Simulation summary

Calculations on Sr2IrN2 (I4/mmm) with r²SCAN+SOC yield an electronic DOS in a window of about ±0.2 eV centered on the Fermi energy of 0.675 states/eV per atom.
With SOGGA, we obtain for the (001) surface of Cd4SnS5 (I4/mmm) (13.6 Å film) (remark: doubtful) a WF of 4.2 eV.